Calculated properties

| formula | symmetry | system | method | remark | ²⁷Al Fermi contact coupling A_iso [MHz] | axial hyperfine coupling constant b of ²⁷Al with A∥ = a + 2b [MHz] |
|---|---|---|---|---|---|---|
| theta-Al2O3 | C2/m | aluminum vacancy, charge 0, spin 3/2, on the Al site with 4 O at a mean 1.77 Å, about C2 symmetry, nucleus: Al with 6 O at 1.82 to 1.95 Å, part of the defect, 3.58 Å from the atom with the most spin | PBEsol on HSE06 geometries | the ground state is unsure; the isotropic part lacks core polarization | -6.98 | 0.23 |
| wurtzite AlN | - | antisite aluminum on the nitrogen sublattice, charge +3, spin 1/2, about C1 symmetry, nucleus: Al with 4 N at 1.87 to 1.91 Å, 4.68 Å from the atom with the most spin | PBEsol on HSE06 geometries | this charge is never the stable one; the isotropic part lacks core polarization | 26.4 | 2.02 |